Calculated properties

According to r²SCAN, an O atom (bonded to 2 In and 2 Ga; 3.69 Å from the defect) at an O vacancy (charge 0; the missing O was bonded to 1 In, 1 Ga and 1 Zn; nearest metals Zn at 1.7 Å, In at 1.8 Å, Ga at 2.4 Å, Zn at 2.9 Å and In at 3.2 Å) in amorphous In-Ga-Zn-O (In:Ga:Zn = 2:1:2) (remark: not checked against measurements; a learned potential made the glass; with the core hole its sign may differ) has an initial-state oxygen 1s core-electron binding energy minus its mean value in the film without defects of -0.06 eV and an initial-state O 1s core-level binding energy shift relative to the same atom in the defect-free structure of 0.19 eV.
According to r²SCAN, an O atom (bonded to 2 In and 1 Ga; to 1 In, 1 Ga and 1 Zn without the defect; 2.58 Å from the defect) at interstitial H (charge -1; as H on metal; nearest metals In at 1.9 Å, Ga at 2.0 Å, Zn at 2.6 Å, Ga at 3.1 Å and Zn at 3.4 Å) in amorphous form of InGaZnO₄ (remark: not checked against measurements; a learned potential made the glass; usually not the lowest form at this charge; without the cell's charged background, about 0.2 eV higher per unit of positive charge; with the core hole its sign may differ) has an initial-state oxygen 1s core-electron binding energy minus its mean value in the film without defects of -0.25 eV and an initial-state O 1s core-level binding energy shift relative to the same atom in the defect-free structure of -0.43 eV.